First-principles data

## TiMo3Si2C6 in P3m1, N_C defect (site 5 of 6), 1 in every 24 substituted
optB88-vdW results
remark: doubtful: the cells may differ in a second way, such as a distortion that only some of them made, so their differences needn't come from the stated change
density of states within about 0.4 eV of the Fermi level: 0.421 states/eV per atom

## MnIrPtGa in I-4m2, Cd_Ga defect, 1 in every 8 substituted
PBEsol results
density of states within about 0.4 eV of the Fermi level: 0.336 states/eV per atom
spin polarisation near the Fermi level: -6.26 %
net spin moment of the cell: 0.320 μB
largest spin moment on one atom: 3.530 μB

## La2Pt2SbP in P3m1, Sb_P^0 defect, simulation box of 24 atoms
optB88-vdW results
density of states within about 0.4 eV of the Fermi level: 0.386 states/eV per atom

## IrPt6Pd in P4/mmm
r2SCAN results
density of states within about 0.4 eV of the Fermi level: 1.422 states/eV per atom

## Pd7PtGe4Si4 in Cm, well-separated dopants
r2SCAN results
density of states within about 0.4 eV of the Fermi level: 0.249 states/eV per atom
interaction energy of the pair (negative for attraction): -0.077 eV

## W2TiSi2C5 in R3m
r2SCAN+SOC results
density of states within about 0.4 eV of the Fermi level: 0.361 states/eV per atom

## BaPtZn3 in I4mm
r2SCAN results
density of states within about 0.4 eV of the Fermi level: 0.481 states/eV per atom

## HfIrAl5 in P4/mmm, Ir_Al^0 defect (11-fold site), simulation box of 56 atoms
r2SCAN results
density of states within about 0.4 eV of the Fermi level: 0.293 states/eV per atom